DFT results

When amorphous Ge25In11Si5Se59 is calculated with r²SCAN with HSE06's shift (remark: a learned potential made the glass), the refractive index n at λ = 1550 nm is 2.776.